Simulation summary

Zn7MgSe8 (space group F-43m), Li atom occupying a Zn lattice site (Li(Zn)), atomically ordered alloy, substitution at the 4b Wyckoff site, 4 neighbouring Se atoms, average site–Se distance 2.47 Å by HSE06 → nearest-neighbour Li–Se distance, charge state +1 2.38 Å, magnitude of the Li displacement from its lattice site for defect charge +1 0.48 Å, nearest-neighbour Li–Se distance, charge state -1 2.48 Å, magnitude of the Li displacement from its lattice site for defect charge -1 0.02 Å